Simulation summary

Within DFT-r2SCAN, LaPdSi (I4_1md) is found to have an electronic DOS in a window of about ±0.4 eV centered on the Fermi energy of 0.594 states/eV per atom.
Within DFT-HSE06, the (11-20) surface of PdNiCu2 (R-3m) (film 5.2 angstroms in thickness) (remark: doubtful: it includes the strain energy of another functional's geometry) is found to have an E_surf of 1.46 J/m².
Within DFT-r2SCAN, Ti3MoCu2 (P4/mmm) is found to have a ΔH_f of -0.09 eV/atom.
Within DFT-PBEsol, a thin film exposing the (10-10) face of Y3PTe2 (thickness: approx. 11 Å, indexing: ordered cell, substitution: Se for outermost Te) is found to have a vacuum work function of 3.25 eV.
ScPd5Al4 (P4/mmm) was studied in DFT-r2SCAN, where its lattice parameter a equals 3.056 Å and its lattice constant c equals 15.94 Å.
Within DFT-HSE06, Si substituting for Cr in TiCr2 (Fd-3m) (1 in 16) is found to have an electronic DOS in a window of about ±0.4 eV centered on the Fermi energy of 0.549 states/eV per atom.
ZnGa2Se3Te (C2) was studied in PET-OMat-S (machine-learned potential), where its atomic volume equals 26.8 Å3/atom.
Within DFT-HSE06, Ir substituting for Te (6-fold site) in Te4O9 (R-3) (1 in 16) (remark: doubtful) is found to have a theoretical largest eigenvalue gap in the neighborhood of the Fermi level of 2.007 eV.